Simulation summary

Within rev-vdW-DF2, interstitially dissolved hydrogen just under the stepped (10-15) face of ruthenium (the most weakly bound atom of an adsorbed layer of 9.9 H atoms/nm² (10 per cell), with the others left on the surface, most stable site 2.15 to 4.3 Å deep) is found to have a largest displacement of a host atom (in the cell, from all its H atoms together) of 0.12 Å and a strain energy of the host lattice (in the cell, from all its H atoms together) of 0.32 eV.